Calculations on ordered Mg0.25Hg0.75S0.75Se0.25 (Pm) ((001) plane strained biaxially by +1%) with optB88-vdW yield a theoretical Eg^dir of 0.154 eV.